DFT results

formula; space group; case; functional; ionization potential [eV]
rhombohedral NiRhF₆; R3̄; (011̄2) surface plane, top layer half a plane of F, then 2 F and NiRh, from the bulk band edges; r2SCAN; 8.31